Ge-doped GaN (P63mc, 6.25% of Ga sites substituted, 2.7×10²¹ cm⁻³), periodic dopants in charge state q = 0, undoped lattice parameters from r2SCAN, w/o SOC
functional: HSE06 on r2SCAN geometries
remark: not checked against measurements
M_rms·V_cell for dopant scattering of electrons (q = 0.61 Å⁻¹, states 1.21 eV from E_c): 97 eV Å³